First-principles data

Zr2NaCO2 (P-3m1) / r²SCAN / magnetic moment 0.00 μB per atom
HgTl4I2Br4 (P4/mnc) / r2SCAN+rVV10 / magnetic moment 0.00 μB per atom
AcBa2N2I (Pc) / r²SCAN / magnetic moment 0.00 μB per atom
CaB2 (P6/mmm) / r2SCAN+rVV10 / magnetic moment 0.00 μB per atom